Calculated properties

formula & theory & remark & dielectric constant κ (static) \\
\hline
Ta$_{20.9}$Ti$_9$O$_{70.1}$ glass & DFT-r2SCAN & a learned potential made the glass & 22.808 \\
Ti$_{25.5}$Ta$_{4.3}$Bi$_{1.7}$Ga$_{1.7}$O$_{66.8}$ glass & DFT-r2SCAN & a learned potential made the glass & 27.099 \\
Ta$_{12.7}$La$_{8.5}$Zr$_{7.2}$Hf$_{4.2}$O$_{67.4}$ glass & DFT-r2SCAN & a learned potential made the glass & 21.552 \\
GeSbSe glass (atomic ratio Ge:Sb:Se = 11:12:77) & DFT-r2SCAN & a learned potential made the glass & 10.967 \\
amorphous Sn49Zn35In16 oxide & DFT-r2SCAN & a learned potential made the glass & 14.497 \\
Y$_{19.7}$La$_{15.4}$Nb$_{3.5}$O$_{61.4}$ glass & DFT-r2SCAN & a learned potential made the glass & 23.878 \\
Nb$_{18.2}$Hf$_{10}$Te$_{2.1}$O$_{69.7}$ glass & DFT-r2SCAN & a learned potential made the glass & 21.452 \\
GeSbSeS glass (atomic ratio Ge:Sb:Se:S = 12:22:13:53) & DFT-r2SCAN & a learned potential made the glass & 14.112 \\
Si$_{32.9}$Y$_{4.8}$Al$_{2.4}$O$_{26.3}$N$_{33.5}$ glass & DFT-r2SCAN & a learned potential made the glass & 9.115 \\
Ta$_{23.5}$Ge$_{5.9}$O$_{70.6}$ glass & DFT-r2SCAN & a learned potential made the glass & 16.206 \\
amorphous Si91B9 oxynitride with 51% N & DFT-r2SCAN & a learned potential made the glass & 5.457 \\
SiTe glass (atomic ratio Si:Te = 21:79) & DFT-r2SCAN & a learned potential made the glass & 19.282 \\